compound	case	method	remark	result
amorphous SiO2 with 4.1 OH per 100 Å² of surface	reaction Ru(chd)(CO)3 → Ru(chd)(CO)2* + CO (Ru(chd)(CO)3 = tricarbonyl(1,3-cyclohexadiene)ruthenium) at a full inhibitor layer of (dimethylamino)trimethylsilane (bound by SiMe3(NMe2) + H* → SiC3H9* + C2H7N; 2.8 per nm²), lateral cell area: 1.45 nm²	HSE06-D3(BJ)//r2SCAN+rVV10	not checked against measurements; from a constrained structure, not a true saddle; one patch of a glass that a learned potential made; the slab has a lower form	TS energy relative to separated reactants 1.67 eV; activation energy from the adsorbed state 2.24 eV; shift of the transition-state energy by the inhibitor, inhibited less uninhibited surface, each at its best site 0.88 eV
a-InGaZnO4 (low density, 5.24 g/cc)	O atom (bonded to 1 In and 2 Zn; 3.56 Å from the defect) at an O vacancy (charge 0; the missing O was bonded to 1 Ga and 3 Zn; nearest metals Ga at 1.6 Å, Zn at 1.7 Å, Zn at 2.5 Å, Zn at 2.6 Å and Zn at 3.7 Å)	DFT-r2SCAN	not checked against measurements; a learned potential made the glass; with the core hole its sign may differ	initial-state oxygen 1s core-electron binding energy minus its mean value in the film without defects -0.39 eV; defect-induced initial-state shift in the O 1s binding energy of the same atom 0.20 eV
bare Ru(0001)	reaction Ru(EtCp)(NC4H4) → C11H12NRu* + H* (by C-H scission; Ru(EtCp)(NC4H4) = (ethylcyclopentadienyl)(pyrrolyl)ruthenium), 1.01 nm² cell	optB88-vdW//r2SCAN+rVV10	r2SCAN+rVV10 missed its lab check on barriers; crowded by its periodic images; the adsorbed molecule has a nearly broken bond	activation energy from the adsorbed state 0.95 eV
SiCl4 adsorbed on bare RuAl(110)	coverage 1.00 per nm², intact	r2SCAN+rVV10	at best metastable, as a reacted form is lower in r2SCAN+rVV10	adsorbate net charge from Bader analysis -0.06 e; work function shift upon adsorption -0.70 eV
Cl-terminated Si(100)-(2×1), one Cl per surface dimer atom	reaction Cl* + Si2H6 → SiH3* + SiH3Cl, in-plane cell area 1.18 nm², pressure of the gas 10 Pa	transition-state theory on optB88-vdW//r2SCAN+rVV10	r2SCAN+rVV10 missed its lab check on sticking probabilities; a higher saddle may lie on the way; a lower, reacted state exists; the saddle covers only part of the step; with estimated vibrations	log10 of the site-normalised net rate (s⁻¹) at 150 °C, parallel reactions not considered -23.9; log10 of the site-normalised net rate (s⁻¹) at 250 °C, parallel reactions not considered -19.2; log10 of the site-normalised net rate (s⁻¹) at 350 °C, parallel reactions not considered -16.0; log10 of the site-normalised net rate (s⁻¹) at 450 °C, parallel reactions not considered -13.7
the fcc Rh(111) / Si-terminated fluorite NiSi2(111) junction	listed from the bottom up, matched at 13:7 surface cells, strained by up to 2%, each crystal's close-packed rows turned from the last one's by 5°	DFT-r2SCAN	this method missed its lab check; an idealized interface; it has moments that may be an artifact	W_ad (NiSi2 on Rh) 3.79 J/m2
bond-breaking step that turns adsorbed CH2CHCCH into adsorbed CH2CHCC plus hydrogen adatom on Al/Co-terminated CoAl(110)	-	harmonic transition-state theory on rev-vdW-DF2	this method missed its lab check on barriers	lg(k_fwd/s⁻¹) at 200 °C 5.4; lg(k_fwd/s⁻¹) at 300 °C 6.9; lg(k_fwd/s⁻¹) at 400 °C 8.0; log10(k_rev/s⁻¹) at 300 °C, per site at unit coverages 5.2; log10 of the reaction probability per gas-surface collision at 300 °C 0.0
Mg_i in amorphous LaAlO3	total charge +2, E_F halfway between the band edges, sample mean over cells with the metal at each cell's lowest-energy site	DD-PBE0 on r2SCAN geometries	not checked against measurements; a learned potential made the glass	insertion energy relative to an isolated Mg atom -4.67 eV
ferroelectric orthorhombic hafnium oxide	point defect N_O, charge 0, spin 1/2, on the O site with 3 Hf at a mean 2.10 Å, about C1 symmetry, nucleus: N with 3 Hf at 2.10 to 2.18 Å, part of the defect and with the most spin	r2SCAN on HSE06 geometries	the electron may be partly the host's own	¹⁴N nuclear quadrupole coupling constant 5.97 MHz; Voronoi spin population of the atom 0.823 electrons
β-Si3N4(0001) surface terminated with 6.0 NH2 and 6.0 NH per nm²	band of the Mo-F stretch of F bonded to Mo (2 modes per cell) at the reacting site after the step N-MoF5* + N2H4 → N-MoF4(NHNH2)* + HF (earlier: MoF6 binds at N-H and loses F as HF; one surface proton had also moved), lateral cell size 1.5 nm²	rev-vdW-DF2	the product may have lower forms	mean bond distance of the stretching bonds 1.957 Å
reaction Co(tmeda)Cl2* + SiCl3* → Co(tmeda)Cl* + SiCl4* on Si-terminated CoSi2(111)	tmeda: tetramethylethylenediamine	optB88-vdW//rev-vdW-DF2	the same calculation in rev-vdW-DF2 missed its lab check; close to its periodic image, so may depend on the cell's size; further bonds break past the saddle	ΔE‡ from the separately adsorbed reactants 0.12 eV
clean tungsten (110) surface	HfCl4 adsorbed on a full inhibitor layer of pyridine (bound by pyridine → C5H4N* + ½ H2; 4.7 per nm²), less one molecule per cell,, lateral cell area: 1.48 nm²	r2SCAN+rVV10	the inhibitors move aside, over an unknown barrier	nearest-neighbor distance from the molecule's Hf to inhibitor C 2.54 Å; shortest distance from the molecule's Cl to the surface's W 2.50 Å; nearest-neighbor distance from the molecule's Hf to inhibitor N 2.14 Å; vertical position of the precursor's Hf atom relative to the topmost non-hydrogen atom of the unperturbed layer, positive above -0.6 Å; net Bader charge on the adsorbed molecule -0.23 e
gaseous RuH(O)3(SiH3O)	-	ωB97X-D3(BJ)	a species has a lower, rearranged form	total dipole moment 0.73 D
gas-phase dissociative electron attachment e⁻ + GeMe3(OMe) → GeMe3⁻ + OCH3	-	ωB97M-V//ωB97X-D3(BJ)	not checked against measurements	thermodynamic threshold energy at 0 K 2.75 eV
amorphous W64B20N16 with one W atom replaced by Rh	site-averaged	PBEsol on r2SCAN geometries	not checked against measurements; a learned potential made the glass	substitution energy relative to bulk Rh and bulk W -0.19 eV
ZnTe (zinc telluride)	point defect C_Te	r2SCAN+rVV10 with HSE06 band edges	spin-orbit coupling matters here, and is left out; a charge may not be stable	(0/-) level relative to the valence band maximum 0.18 eV; (0/-) level's depth below the conduction band minimum 2.15 eV; (-/2-) level relative to the valence band maximum 0.40 eV; (-/2-) level's depth below the conduction band minimum 1.93 eV